Calculated properties

| crystal | system | theory | remark | min. B-Cu interatomic distance, d_min [Å] | Q_Bader of solute B [e] | additional expansion perpendicular to the boundary plane vs. the clean boundary [Å] |
|---|---|---|---|---|---|---|
| boron at a coherent Σ3 (111)[11̄0] twin boundary in face-centered cubic copper | interstitial, 6.02 solute atoms per nm² | r²SCAN | the solute's site lies off the boundary plane | 1.96 | -0.28 | 0.42 |